DFT results

When Al substituting for Ge in GeSi2N4 in I-42d (1 in 4) is calculated with DFT (r2SCAN) (remark: doubtful: it includes the strain energy of another functional's geometry), the ΔE_sub is -1.6 eV.

When Pb substituting for Al (site 4 of 5) in InAl5N6 in Cm (1 in 10) is calculated with DFT-LDA, the ΔE_sub is 5.8 eV.

We ran DFT (PBEsol) on a substitutional Au impurity at the Li site (Au(Li)) in LiPt3CdZn3 in P-4m2 (1 out of 4) and found that its ΔE_sub is 1.2 eV.

We ran r2SCAN+D3(BJ) on a substitutional P impurity at the Se site (P(Se)) (next to 3 Nb) in NbWS2Se2 in P3m1 (1 out of 8) and found that its ΔE_sub is 1.7 eV.

We ran DFT (PBEsol) on a substitutional Sb impurity at the Ge site (Sb(Ge)) in ordered Si0.5Ge0.5 in R-3m (1 out of 14) (remark: doubtful) and found that its ΔE_sub is 0.9 eV.

When Cd substituting for In (site 3 of 3) in PtHgIn in P3m1 (1 in 12) is calculated with PET-MAD-S 1.6 (machine-learned potential), the ΔE_sub is 0.4 eV.

When Sc substituting for Hf in C14 HfAl2 in P63/mmc (1 in 12) is calculated with DFT (PBE), the ΔE_sub is 0.0 eV.

When a substitutional N impurity at the P site (N(P)) in ordered InSb0.25P0.75 in P-43m (1 out of 12) is calculated with DFT (PBEsol), the ΔE_sub is 1.3 eV.

We ran DFT (PBEsol) on a substitutional Cd impurity at the Al site (Cd(Al)) in GaAlO3 in P-1 (1 out of 6) and found that its ΔE_sub is 7.3 eV.

When Li substituting for Zn in Mg2Zn2SiGeS8 in C2/m (1 in 4) is calculated with PET-MAD-S 1.6 (machine-learned potential), the ΔE_sub is 0.0 eV.

When a substitutional P impurity at the O site (P(O)) (site 1 of 8) in SiO2 in P1 (1 out of 16) is calculated with revPBE (remark: doubtful: it includes the strain energy of another functional's geometry), the ΔE_sub is 5.1 eV.

We ran PBE+D3(BJ) on a substitutional Re impurity at the Mo site (Re(Mo)) in ordered W0.5Mo0.5Se2 in P-6m2 (1 out of 4) and found that its ΔE_sub is 1.7 eV.

We ran PW91 on a substitutional Pt impurity at the Ru site (Pt(Ru)) in IrRu in R-3m (1 out of 16) (remark: doubtful: it includes the strain energy of another functional's geometry) and found that its ΔE_sub is 0.0 eV.

We ran PET-OMAD-S (machine-learned potential) on P substituting for As in ThCr2Si2-type BaRu2As2 in I4/mmm (1 in 10) and found that its ΔE_sub is -0.8 eV.

We ran r2SCAN+rVV10 on a substitutional Sn impurity at the Zr site (Sn(Zr)) in Zr2N in P42/mnm (1 out of 16) (remark: doubtful: it includes the strain energy of another functional's geometry) and found that its ΔE_sub is 2.9 eV.

When a substitutional Mn impurity at the Ni site (Mn(Ni)) in CoNiB2 in C2/m (1 out of 6) is calculated with PET-OMat-S (machine-learned potential), the ΔE_sub is -0.6 eV.

When S substituting for P in zinc-blende AlP in F-43m (1 in 27) is calculated with PET-OMAD-S+D3(BJ) (machine-learned potential), the ΔE_sub is -1.1 eV.

When a substitutional P impurity at the As site (P(As)) in RuSbAs in Pmn21 (at a (010) biaxial strain of -1% (ordered structure's axes), site fraction 1/8) is calculated with PET-OMat-S (machine-learned potential), the ΔE_sub is -0.2 eV.

We ran DFT (PBEsol) on a substitutional S impurity at the Br site (S(Br)) in rock salt AgBr in Fm-3m (1 out of 16) and found that its ΔE_sub is 1.0 eV.

When As substituting for Si in Ta2Si in I4/mcm (1 in 8) is calculated with SevenNet-0 (machine-learned potential), the ΔE_sub is 0.6 eV.

We ran DFT (PBEsol) on Sb substituting for Ge in SnGe in P-3m1 (1 in 18) and found that its ΔE_sub is 0.3 eV.

We ran optB88-vdW on a substitutional Au impurity at the Zn site (Au(Zn)) in ordered Mg0.8Zn0.2O in R-3m (1 out of 4) (remark: doubtful: it includes the strain energy of another functional's geometry) and found that its ΔE_sub is 5.1 eV.

When Mn substituting for Sc (site 3 of 3) in YSc3AlN5 in Cm (1 in 9) is calculated with MACE-MPA-0 (machine-learned potential), the ΔE_sub is 3.3 eV.

When V substituting for Ta in TiTaC2 in R-3m (1 in 7) is calculated with DFT (PBEsol), the ΔE_sub is 0.7 eV.

We ran DFT (PBEsol) on a substitutional B impurity at the Si site (B(Si)) (site 4 of 4) in MoSi4C5 in P3m1 (1 out of 16) and found that its ΔE_sub is 1.4 eV.

We ran DFT (PBEsol) on In substituting for Sn in SnSiO4 in P-421m (1 in 4) (remark: doubtful) and found that its ΔE_sub is 1.9 eV.

We ran optB86b-vdW on a substitutional P impurity at the C site (P(C)) in Na5C3N6 in Im-3m (1 out of 6) (remark: doubtful: it includes the strain energy of another functional's geometry) and found that its ΔE_sub is 1.1 eV.

When a substitutional Ga impurity at the Al site (Ga(Al)) (site 2 of 3) in Na7Al3O8 in P-1 (1 out of 6) is calculated with DFT (r2SCAN), the ΔE_sub is 2.9 eV.

We ran PBE+D3(BJ) on a substitutional Cl impurity at the S site (Cl(S)) (next to 3 Zr) in ZrMoS4 in P-6m2 (1 out of 16) and found that its ΔE_sub is -0.8 eV.

We ran MACE-MPA-0 (machine-learned potential) on S substituting for N in Zr2CN in R-3m (1 in 7) and found that its ΔE_sub is 1.1 eV.

We ran LAK on a substitutional F impurity at the O site (F(O)) in Na2MoO4 in I41/amd (1 out of 16) (remark: doubtful: it includes the strain energy of another functional's geometry) and found that its ΔE_sub is 0.4 eV.

When S substituting for P in MgCdPI in P3m1 (under -1% of biaxial strain in the (0001) plane (on the ordered crystal's own axes), 1 in 9) is calculated with DFT (r2SCAN) (remark: doubtful), the ΔE_sub is -0.3 eV.